Computed values

We ran r2SCAN+rVV10 on the Cu(100)/CoAsS(100) interface, coincidence cell 4 and found that its shortest film–substrate distance is 2.25 angstrom and its dipole potential step across the interface is -0.535 eV. When the HfSi2(010)/Cu2ZnGeSe4(001) interface is calculated with r2SCAN+rVV10 (remark: this method failed a lab check: work of separation), the work of separation is 1.89 J m-2. When the Mg(0001)/TiSi2(010) (Cmcm) interface is calculated with r2SCAN+rVV10, the shortest film–substrate distance is 2.64 angstrom and the contact potential is -1.39 eV. We ran r2SCAN+rVV10 with HSE06 band edges on the MgSc2S4(100)/TeO2(100) heterojunction and found that its band offset VBM(MgSc2S4) − VBM(TeO2) is 0.485 eV and its band offset CBM(MgSc2S4) − CBM(TeO2) is -1.03 eV. When Ga3Ti/a-Al2O3 is calculated with DFT-r2SCAN (remark: a learned potential made the glass), the work function Φ of the detached electrode is 4.22 eV and the work of adhesion Wad for rigid separation is 0.901 J m-2. When P63/mmc C(0001) on P63/m Si3N4(10-10) is calculated with r2SCAN+rVV10, the shortest film–substrate distance is 2.99 angstrom and the dipole potential step across the interface is -0.555 eV. We ran r2SCAN+rVV10 on the cubic C(100)/CaCN2(01-12) interface and found that its work of separation is 0.746 J m-2, its shortest film–substrate distance is 1.47 angstrom and its dipole potential step across the interface is 2.88 eV. When CrSc/a-HfO2 is calculated with DFT-r2SCAN (remark: a learned potential made the glass; this method failed a lab check: effective work function on HfO₂), the effective work function of the metal on the dielectric is 3.30 eV. We ran r2SCAN+rVV10 on the B6P(10-11)/ZrS3(001) interface and found that its work of separation is 1.83 J m-2, its shortest film–substrate distance is 1.86 angstrom and its dipole potential step across the interface is 0.166 eV. We ran r2SCAN+rVV10 on the CuAl2(110)/YPt3(111) interface and found that its work of separation is 3.69 J m-2, its shortest film–substrate distance is 2.46 angstrom and its contact potential is 0.224 eV. When the In(001)/Os(0001) interface, coincidence cell 2 is calculated with r2SCAN+rVV10, the work of separation is 2.92 J m-2, the shortest film–substrate distance is 2.74 angstrom and the contact potential is -1.41 eV. We ran r2SCAN+rVV10 with HSE06 band edges on cubic NbN(100) on Ga2Se3(010) (remark: this method failed a lab check: a barrier's change between two metals on one substrate) and found that its Ec − EF at the interface is 1.13 eV and its EF − Ev at the interface is 0.927 eV.